DFT results

Within r²SCAN, a dilute Sb solute in TaN in P-62m (remark: it replaces Ta) is found to have a heat of solution at saturation of 3.12 eV and a change of volume of 4.1 Å³ per solute atom.
The (201) surface of Mg4MnO5 in C2/m (ending in half a plane of O over Mg and O) was studied in r2SCAN+U, where its surface energy equals 1.43 J/m².
Within RPA+ on r2SCAN's orbitals, migration of the Zn_Y–V_Y pair in bixbyite Y2O3 (q = -4) (remark: The guest and the vacancy have formal charges of one sign, so they may repel, and be kept together only by the definition; this method missed its lab check) is found to have a migration barrier (in all three dimensions) of 2.43 eV.
Within r²SCAN, a (100)-oriented surface of ordered W0.875Mo0.125 in Im-3m (terminated by 4 W over W3Mo) is found to have a work function of 4.14 eV.
O vacancy in Sn6SiO8 in F-43m (site 16e at 0.9 0.9 0.9) was studied in HSE (remark: further charges may be stable; The perfect crystal gains by a distortion that a defect or a carrier set off in another calculation, so it is probably unstable at 0 K, and these numbers are for the undistorted form), where its transition level above valence band (+2/+1) equals 0.80 eV, its transition level below conduction band (+2/+1) equals 1.41 eV, its transition level above valence band (+1/0) equals 0.86 eV, its transition level below conduction band (+1/0) equals 1.34 eV, its transition level above valence band (0/-2) equals 2.00 eV and its transition level below conduction band (0/-2) equals 0.20 eV.
Interstitial Mg in CaMg2Bi2 in P-3m1 (in the growth that favours it most) was studied in r2SCAN+rVV10 with HSE06 band edges (remark: further charges may be stable), where its formation energy with Fermi level at valence band top (charge +2) equals 0.27 eV, its formation energy with Fermi level at valence band top (charge +1) equals 0.72 eV and its formation energy with Fermi level at valence band top (charge 0) equals 1.44 eV.
Within r²SCAN, a (100)-oriented surface of HoPd2Sn in Fm-3m (terminated by half a plane of Pd over HoSn) is found to have a tensile surface stress averaged over directions of 0.8 N/m.
Within r²SCAN, a (10-11)-oriented surface of ScAuAl4Ge2 in R-3m (terminated by Sc over Al) is found to have a work function of 3.48 eV.
A (10-10)-oriented surface of 6H-A Ba3NiSb2O9 (terminated by half a plane of Ba2Ni2 over O, from the bulk band edges) was studied in r2SCAN+U, where its ionization potential equals 5.08 eV.
Within r2SCAN with HSE06 band edges, the vanadium self-interstitial in ZnV2O6 in Pbcn (remark: further charges may be stable) is found to have an emission width at 300 K (hole capture at charge +4) of 0.54 eV.
Within r2SCAN+rVV10, a (110)-oriented surface of Cu(NH3)2Br in C2/c (terminated by 2 H over Br, from the bulk band edges) is found to have an electron affinity of 2.31 eV.
Within r2SCAN+rVV10, the (013) surface of Ba2ZnS3 in Pnma (ending in Zn over Ba, from the bulk band edges) is found to have an electron affinity of 2.20 eV.
Within r²SCAN, the (110) surface of C15 CaAl2 in Fd-3m (ending in half a plane of Al over CaAl) is found to have an outer atoms move out from slab middle (Al) of -0.21 Å.
Within r2SCAN+rVV10 with HSE06 band edges, La-site Dy in La4N2Se3 in C2/c (site 8f at 0.16 0.42 0.57, in the growth that favours it most) (remark: further charges may be stable) is found to have a formation energy with Fermi level at valence band top (charge +4) of -1.43 eV, a formation energy with Fermi level at valence band top (charge +3) of -0.96 eV, a formation energy with Fermi level at valence band top (charge +2) of 0.03 eV and a formation energy with Fermi level at valence band top (charge 0) of 0.41 eV.
Within r2SCAN with HSE06 band edges, interstitial Ca in cotunnite-type CaH2 in Pnma (in the growth that favours it most) is found to have a formation energy with Fermi level at valence band top (charge +2) of -1.28 eV, a formation energy with Fermi level at valence band top (charge +1) of 1.64 eV and a formation energy with Fermi level at valence band top (charge 0) of 4.79 eV.
The Sn-vacancy pair (Sn_In–V_In) in CuAu-I ordered In0.5Ga0.5As in P-4m2 (an ordered alloy) was studied in HSE (remark: Sn_In–v_In can rearrange into a lower defect; at or just beyond a band edge in HSE06), where its transition level above valence band (+1/0) equals -0.08 eV and its transition level below conduction band (+1/0) equals 0.71 eV.
Within r²SCAN, a (11-1)-oriented surface of RbSbO2 in C2/c (terminated by O over Sb) is found to have a tensile surface stress averaged over directions of -0.5 N/m.
Within HSE, a (311)-oriented surface of half-Heusler ScPtSb (terminated by half a plane of Sc over Pt, from the bulk band edges) is found to have an electron affinity of 2.74 eV.
Within r²SCAN, the (001) surface of stannite Cu2MnSnSe4 in I-42m (ending in half a plane of Cu over 2 Se, pattern: 2 of 2 that end so, from the bulk band edges) is found to have an electron affinity of 4.77 eV.
A randomly substituted solid solution of AgAl(Te1−xSx)2 (x = 0.25) in I-42d was studied in HSE, where its calculated band gap with spin-orbit coupling equals 1.97 eV and its calculated gap bowing equals 1.57 eV.
Within PBE0, Sr on Hf's site next to interstitial H in HfZrO4 in Pc (an ordered alloy) is found to have a binding energy (positive if they attract) (Sr_Hf(-2) + H_i(+1) → Sr_Hf–H_i(-1)) of 0.48 eV and a binding energy (positive if they attract) (Sr_Hf(-2) + H_i(-1) → Sr_Hf–H_i(-3)) of 0.39 eV.
Within HSE, Br-site O in Ta3SBr7 in Cm (site 4b at 0.18 0.25 0.27) is found to have a transition level above valence band (+1/0) of 0.35 eV, a transition level below conduction band (+1/0) of 1.24 eV, a transition level above valence band (0/-1) of 1.31 eV and a transition level below conduction band (0/-1) of 0.27 eV.
Pt-site Cr in PtS2 in R-3m was studied in r2SCAN+rVV10 with HSE06 band edges (remark: further charges may be stable), where its transition level above valence band (0/-1) equals 0.23 eV and its transition level below conduction band (0/-1) equals 1.53 eV.
Within r2SCAN with HSE06 band edges, O-site F in pre-perovskite PbTiO3 in I4/m (site 8h at 0.26 0.55 0, in the growth that favours it most) (remark: further charges may be stable) is found to have a formation energy with Fermi level in mid gap of -0.43 eV.